Simulation summary

CaOsF₆ (R3̄m) by DFT (PBEsol) -> density ρ 5.731 g/cm³, mean nearest-neighbour (NN) spacing 2.017 Å, a-axis lattice constant 7.017 Å, lattice parameter c 7.019 Å, ⟨d⟩ from the Ca site to its 12 NNs 2.639 Å
elemental bromine (P2₁/c) by rev-vdW-DF2 -> density ρ 4.242 g/cm³, mean nearest-neighbour (NN) spacing 2.425 Å, lattice parameter c 8.249 Å, average distance from the Br site to its first coordination shell 2.425 Å [measured: Br2 (solid, Cmce): density = 4.05 g/cm³ (solid)]
EuB6 (Pm-3m) by DFT (PBEsol) -> density ρ 5.127 g/cm³, mean nearest-neighbour (NN) spacing 1.852 Å, a-axis lattice constant 4.126 Å, ⟨d⟩ from the Eu site to its 24 NNs 3.032 Å [measured: density = 4.895 g/cm³, a = 4.186 Å (CaB6 type, 300 K)]
Co₅Ni₃Ru₂ (Amm2) by DFT (PBEsol) -> density ρ 10.14 g/cm³, mean nearest-neighbour (NN) spacing 2.470 Å, a-axis lattice constant 4.029 Å, b lattice parameter 2.508 Å, lattice parameter c 21.80 Å, ⟨d⟩ from the Ru site to its 12 NNs 2.510 Å